Calculated properties

LAK on r²SCAN geometries run on amorphous oxide with a metal composition of In:Ga:Zn = 1:3:6, O atom (bonded to 2 Ga and 1 Zn; 2.77 Å from the defect) at an O vacancy holding one H (charge +1; as H on metal; the missing O was bonded to 2 Ga and 2 Zn; nearest metals Zn at 1.8 Å, Ga at 1.9 Å, Ga at 2.4 Å, Zn at 2.4 Å and Ga at 3.5 Å) (remark: such values missed their lab check; a learned potential made the glass) finished: quadrupole coupling C_Q of ¹⁷O = 3.50 MHz
RPBE//r²SCAN+rVV10 run on pristine β-Si3N4(0001), etch step Br2(g) → Br (on 1 N and 1 Si) + Br (on 1 Si) (Br2 breaking its Br-Br bond), 1.50 nm² cell (remark: not checked against measurements; the surface is metastable, as it has a lower form) finished: adsorption energy before reaction (negative if bound) = -0.74 eV, reaction energy (from the separated reactants to the product) = -0.69 eV, energy of the same dissociation (from the separated reactants to its lowest product found, which may be bonded otherwise than in the equation) = -1.19 eV
PBE0-D3(BJ) on r²SCAN+rVV10 geometries run on amorphous WO3, reaction W-O + HBr → W-Br + H-O of one molecule with one W-O bond, at one 1.7 Å bond picked for a low transition state, with the attacked W bonded to 5 O, and the leaving O to 1 W (remark: the same calculation in r2SCAN+rVV10 missed its lab check on reaction energies; a learned potential made the glass; other bonds change too; its cells are open ones, with large voids; the search is unsure in glasses with a metal; the attacked bond doesn't fully break) finished: reaction energy (from the free gas and the empty glass, negative if favourable) = -0.90 eV
HSE06 run on monoclinic indium gallium zinc oxide (InGaZnO4) (P2/m, no. 10), nitrogen replacing oxygen adjacent to a vacant indium site (N(O)–Va(In)), Ga and Zn ordered in rows, charge -1, spin 1/2, on the In site with 6 O at a mean 2.19 Å and the O site with 1 Ga and 3 In at a mean 2.15 Å, about C1 symmetry, nucleus: In with 5 O at 2.03 to 2.18 Å, 3.34 Å from the atom with the most spin (remark: this charge is never the stable one) finished: quadrupole coupling eQVzz/h of ¹¹⁵In = 374 MHz, field-gradient asymmetry η = 0.61, net spin on the atom (in its Voronoi cell) = 0.003 electrons, net d spin on the atom (in its PAW sphere) = 0.001 electrons
r2SCAN run on Mg_Ni defect at the Σ9 (221)[1-10] symmetric tilt GB in CsCl-type NiAl, 1.35 solute atoms per nm² (remark: not checked against measurements; a lower structure may exist) finished: segregation energy from the same sort of site in bulk NiAl (negative if bound) (most stable site) = -0.63 eV
ωB97M-V/C-PCM//B3LYP-D4 run on V–O bond cleavage in VO(OH)2-OVO(OH)2 (a cluster model of V2O5) by HF in aqueous solution, 3 further explicit waters, etchant at 1 mol/L, a path on which the metal first binds the new group (remark: this method missed its lab check; the metal has fewer neighbors than in many solids, so may react far more easily than its film; the metal may hold too few waters; ωB97M-V's barriers on metals are below measured ones; forms with a further bridge, which can be much lower, were left out) finished: log10 of the Eyring rate per bond in s⁻¹ (25 °C, 1 mol/L of etchant) = 0.9
rev-vdW-DF2 on r²SCAN+rVV10 geometries run on silicon-rich a-SiN:H ([H] = 13 at.%, cell composition Si52N56H16), one HF molecule, at one cell's lowest site, centred 2.06 Å from the nearest atom of the undisturbed glass, closest contact H to N 1.54 Å (remark: not checked against measurements; the glass is a bond-switching model; for the intact gas, which may also react with the glass) finished: solution energy (from the free gas, negative if bound) = -0.26 eV
HSE06 run on wurtzite GaN (P63mc), Mg on Ga's site next to Mn on Ga's site, charge -1, spin 2, about Cs symmetry, nucleus: Ga with 4 N at 1.92 to 1.96 Å, 3.21 Å from the atom with the most spin, mean of 2 alike finished: quadrupole coupling eQVzz/h of ⁶⁹Ga = -10.9 MHz, field-gradient asymmetry η = 0.16, net spin on the atom (in its Voronoi cell) = 0.007 electrons, net s spin on the atom (in its PAW sphere) = 0.002 electrons, net p spin on the atom (in its PAW sphere) = 0.003 electrons, net d spin on the atom (in its PAW sphere) = 0.002 electrons
LAK on r²SCAN geometries run on amorphous oxide with a metal composition of In:Ga:Zn = 2:1:2, O atom (bonded to 2 In and 1 Ga; 3.07 Å from the defect) at interstitial H (charge -1; as H on metal; nearest metals In at 1.8 Å, In at 2.0 Å, Zn at 2.4 Å, Zn at 2.7 Å and In at 3.2 Å) (remark: such values missed their lab check; a learned potential made the glass; usually not the lowest form at this charge) finished: quadrupole coupling C_Q of ¹⁷O = 3.86 MHz
B3LYP-D4/C-PCM run on third transition state for cleavage of the Si–O bond in the SiO2 cluster model SiF3-OSiH3 by HF2⁻ in aqueous solution, 1 further explicit water, etchant at 1 mol/L, associative path; at this point: Si-O breaks and 2 H transfers finished: Si-O distance (bond to the leaving group) = 2.824 Å, magnitude of the imaginary frequency = 67 cm-1
harmonic transition-state theory on r²SCAN+rVV10//rev-vdW-DF2 run on reaction Hf(NH2)Cp2* → HfCp2(NH)* + H* on Hf/N-terminated HfN(100) (remark: the same calculation in rev-vdW-DF2 missed its lab check on barriers) finished: log10 of the forward rate constant in s⁻¹ (200 °C) = 2.4, log10 of the forward rate constant in s⁻¹ (300 °C) = 4.3, log10 of the forward rate constant in s⁻¹ (400 °C) = 5.6
HSE06 run on alpha-quartz germanium(IV) oxide, fluorine replacing oxygen (F(O)), net spin 1 μB at charge 0 and 0 μB at charge -1, in a metastable form at charge 0 (remark: one charge is never the lowest (negative U); it has rearranged away from the named sites; one vibration describes it poorly; such values missed their lab check) finished: Huang Rhys factor (charge 0, from the geometry of charge -1) = 130, effective phonon energy (charge 0, along the 0/-1 configuration coordinate) = 16 meV, Huang Rhys factor (charge -1, from the geometry of charge 0) = 79, effective phonon energy (charge -1, along the 0/-1 configuration coordinate) = 26 meV, emission width at 0 K (hole capture at charge -1) = 0.48 eV
PBE0-D3(BJ)/SMD//B3LYP-D4 run on aqueous oxidation of the Ge-Ge bond of Ge(OH)2-Ge on an edge of a ten-atom cage cut from germanium and capped with H, as on a (100) face (a cluster model of germanium) by H2O2, 3 further explicit waters, etchant at 1 mol/L, one-step oxidation (remark: this method missed its lab check; the change with temperature is unreliable; ωB97M-V's barriers for Ge and SiGe are far above those from measured etch rates) finished: log10 of the Eyring rate per bond in s⁻¹ (80 °C, 1 mol/L of etchant) = -6.2
rev-vdW-DF2//r²SCAN+rVV10 run on bare β-Ga2O3(010), reaction GaCl3* + CH3CN(g) → GaCl3(CH3CN)* at a top Ga atom (originally bonded to 3 O), 1.37 nm² cell (remark: not checked against measurements; a state may be metastable; the surface is metastable, as it has a lower form) finished: reaction energy of the ligand's uptake = -0.27 eV
HSE06-D3(BJ)//r²SCAN+rVV10 run on fluorinated bixbyite-phase Y2O3(111), surface F density 9.3 nm⁻², etch step *YF2 + *O + HF(g) + H2O(g) → *YF2-F + *O-H + H2O(g) (HF splitting its H-F bond over YF2 and O, with H2O as the proton's relay), at a site with one Y that starts bonded to O at 2.20, O at 2.22, O at 2.28, O at 2.33, F at 2.29 and F at 2.38 Å, 1.94 nm² cell (remark: not checked against measurements; the surface has many forms, and lower ones may exist) finished: co-adsorption energy of both molecules before reaction (negative if bound) = -1.24 eV, reaction energy (from the separated reactants to the separated products) = -1.53 eV, reaction energy (from the separated reactants to the adsorbed products, before desorption) = -2.11 eV, desorption energy of the gaseous product = 0.58 eV
dielectric-dependent r²SCAN hybrid on r²SCAN geometries run on cubic elemental silicon (Si) (Fd-3m, no. 227), substitutional Cr on the Si site at the Lomer dislocation core, Burgers vector 1/2⟨110⟩, line along ⟨110⟩, glide plane (001), core structure: 5/7 ring, one defect per 15.4 Å of line (remark: the same calculation in r2SCAN missed its lab check; may be much too strong, as the cell's other dislocations add to the shear; the crystal between the cell's cores is strongly sheared) finished: binding energy to the dislocation (positive if they attract, Fermi level at mid-gap, charge -1 at the core and 0 in the bulk) = 1.14 eV
r²SCAN with a full core hole run on amorphous oxide with a metal composition of In:Ga:Zn = 1:4:1, mean spectrum of 8 random O atoms, defect-free, quenched sample 2, 1 eV broadening, energy scale calibrated to ZnO's measured peak (remark: such values missed their lab check; a learned potential made the glass) finished: onset of the O K-edge absorption (where the cross-section reaches 0.25 Mb) = 532.60 eV, centroid of the O K-edge absorption (over 528 to 548 eV) = 538.88 eV, peak energy of the O K-edge absorption (the only peak) = 535.0 eV
ωB97M-V//ωB97X-D3(BJ) run on gaseous WCl5(NMe3), name: pentachloro(trimethylamine)tungsten (remark: not checked against measurements; far from the other functionals) finished: vertical ionization energy = 8.37 eV, adiabatic ionization energy = 8.19 eV, anion vertical detachment energy = 3.62 eV
HSE06 run on germanium-I, substitutional phosphorus adjacent to substitutional phosphorus (P(Ge)–P(Ge)), net spin 1 μB at charge +1 and 0 μB at charge 0 (remark: the pair isn't bound at some charges; such values missed their lab check) finished: relaxation energy (charge +1, from the geometry of charge 0) = 0.18 eV, Huang Rhys factor (charge +1, from the geometry of charge 0) = 12, effective phonon energy (charge +1, along the +1/0 configuration coordinate) = 14 meV, relaxation energy (charge 0, from the geometry of charge +1) = 0.18 eV, Huang Rhys factor (charge 0, from the geometry of charge +1) = 12, effective phonon energy (charge 0, along the +1/0 configuration coordinate) = 15 meV
HSE06 run on monoclinic hafnium(IV) oxide (P21/c, no. 14), lanthanum replacing hafnium adjacent to niobium replacing hafnium (La(Hf)–Nb(Hf)), charge +2, spin 1, about C1 symmetry, nucleus: O with 3 Hf at 2.13 to 2.29 Å and 1 O at 2.36 Å, with the most spin finished: principal ¹⁷O hyperfine value (smallest in size) = 37.7 MHz, principal ¹⁷O hyperfine value (middle in size) = 38.0 MHz, principal ¹⁷O hyperfine value (largest in size) = -143 MHz, core-polarization part of the isotropic ¹⁷O hyperfine coupling = 51.3 MHz
ωB97X-D3(BJ) run on reactant complex of the gas-phase protolysis Ta((CH3)3CN)(N(CH3)2)3 + (CH3)2NNH2 → Ta(CH3N(CH3)NH)((CH3)3CN)(N(CH3)2)2 + HN(CH3)2, singlet finished: Ta-N distance (bond that the reaction breaks) = 2.04 Å, Ta-N Mayer bond order (bond that the reaction breaks) = 1.00, H-N distance (bond that the reaction breaks) = 1.02 Å, H-N Mayer bond order (bond that the reaction breaks) = 0.97, Ta-N distance (bond that the reaction forms) = 2.43 Å, Ta-N Mayer bond order (bond that the reaction forms) = 0.38
ωB97M-V/SMD//B3LYP-D4 with no outer waters run on [CoBr(H2O)5]²⁺ dissolved in water, octahedral, singlet (remark: a species may have a lower form) finished: intrinsic atomic orbital charge on Co = 1.40 e, intrinsic atomic orbital charge on the Br ligand = -0.49 e, mean intrinsic atomic orbital charge per water ligand = 0.22 e, intrinsic atomic orbital charge on the most positive H = 0.458 e
r²SCAN+rVV10 run on alpha-cristobalite SiO2 (101) surface carrying 4.9 × 10¹⁴ single silanols/cm², band of the bend of OH bonded to Si (mixed with the Si-O stretch of OH bonded to Si; motion of the slab's own bonds; 2 modes per cell) at the reacting site before the step O-H* + SiMe3Cl → O-SiMe2Cl* + CH4, 1.6 nm² cell finished: share of the named motion in the band = 59 %
r2SCAN run on Ta4N3 (I4/mmm), Re migration by the interstitial mechanism, vacancy-ordered rock-salt structure finished: Bader charge of Re (at the transition state) = -0.97 e, magnetic moment of Re (at the transition state) = 0 μB, relaxation volume (at the transition state) = 25.3 Å³, shortest Re-N distance (at the transition state) = 2.29 Å, shortest Re-Ta distance (at the transition state) = 2.36 Å
a mean-field microkinetic model on rev-vdW-DF2 (worse than guessing on published processes) run on Ir(CH2CHCH2)(CO)3/N2O thermal ALD process for Ir on Ir(111), doses: 10 Pa for 2 s then 100 Pa for 10 s, with 5 s purges (remark: this model missed its lab check; the model has no sink for the precursor's carbon, so any that stays limits growth; by-products leave only because the model's crowding weakens their binding; unlimited, CVD-like growth from an endless supply of gas, with solid C favoured) finished: net Ir growth per cycle (100 °C) = 0.29 atoms/nm², net Ir growth per cycle (300 °C) = 20 atoms/nm²
HSE06 on r²SCAN geometries run on F-43m InAs host with mercury incorporated at 3.12% of the indium lattice positions (5.6×10²⁰ cm⁻³), periodic array of neutral dopants, at the undoped r2SCAN+rVV10 lattice, no spin-orbit coupling (remark: not checked against measurements) finished: dopant scattering potential for holes (rms matrix element times cell volume, between states 0.52 Å⁻¹ apart and 0.24 eV from the band edge) = 79 eV Å³
HSE06 on r²SCAN geometries run on amorphous gallium zinc oxide with an atomic Ga:Zn ratio of 2:1, O atom (neighbours Ga at 1.81 Å (which has 4 O), Ga at 1.90 Å (3 O), Zn at 1.90 Å (4 O); 2.82 Å from the defect) at an O vacancy holding one H (charge -1; as H on metal; the missing O was bonded to 2 Ga and 1 Zn; nearest metals Ga at 1.6 Å, Zn at 1.8 Å, Ga at 3.1 Å, Zn at 3.4 Å and Ga at 3.5 Å) (remark: such values missed their lab check; a learned potential made the glass; metals trap two of the electrons) finished: quadrupole coupling C_Q of ¹⁷O = 5.61 MHz, field-gradient asymmetry η = 0.10
rev-vdW-DF2 run on solid Ti(C15H39N4Si3)(Me) (C15H39N4Si3 has SMILES C[Si](C)(C)[N-]CCN(CC[N-][Si](C)(C)C)CC[N-][Si](C)(C)C), molecular crystal, space group Pbca, 8 formula units per primitive cell, hypothetical packing copied from the Zr analogue finished: mean Ti-N bond length = 2.091 Å, mean Ti-C bond length = 2.149 Å, shortest intermolecular H-H contact = 2.14 Å, shortest intermolecular C-H contact = 2.80 Å, shortest intermolecular C-C contact = 3.53 Å
harmonic transition-state theory on RPBE//rev-vdW-DF2 run on reaction hfac* → CF2C(O)CHC(CF3)O* + F* on Al/Cu-terminated θ-CuAl2(101), hfac: hexafluoroacetylacetonate (remark: the surface itself rearranges) finished: log10 of the forward rate constant in s⁻¹ (200 °C) = 10.5, log10 of the forward rate constant in s⁻¹ (300 °C) = 11.0, log10 of the forward rate constant in s⁻¹ (400 °C) = 11.3, log10 of the backward rate constant in s⁻¹ (300 °C, per site at unit coverages) = -7.3
DD-r²SCAN run on wurtzite aluminium nitride (P63mc, no. 186), sulfur replacing nitrogen adjacent to a vacant aluminum site (S(N)–Va(Al)), in its lowest form at each charge (remark: not checked against measurements) finished: relaxation volume (charge -1, Fermi level at the valence band top) = 11.1 Å³, relaxation volume (charge -1, Fermi level at the conduction band bottom) = 4.1 Å³, slope of the formation energy with tensile biaxial strain in the (001) plane (charge -1, Fermi level at the valence band top) = -322 meV/%, slope of the formation energy with tensile strain under uniaxial stress along [100] (charge -1, Fermi level at the valence band top, minimum over orientations) = -130 meV/%, slope of the formation energy with tensile strain under uniaxial stress along [100] (charge -1, Fermi level at the valence band top, maximum over orientations) = -86 meV/%
r²SCAN+rVV10 run on single Ir adatom at a type-A step edge (square microfacet) of Os(0001) (remark: this method missed its lab check on barriers) finished: hopping barrier on the upper terrace = 0.761 eV, hopping barrier along the step's foot = 1.501 eV, barrier for descending the step by a hop, from its upper edge = 0.712 eV, Ehrlich-Schwoebel barrier by a hop (descent saddle less terrace saddle) = -0.338 eV, barrier for descending the step by exchange, from its upper edge = 0.969 eV, Ehrlich-Schwoebel barrier by exchange (descent saddle less terrace saddle) = -0.082 eV
PW6B95-D3(BJ)//ωB97X-D3(BJ) run on the gas-phase abstraction SiH(N(CH3)2)3 + NH2 → Si(N(CH3)2)3 + NH3 finished: reaction enthalpy at 298 K = -57.4 kJ/mol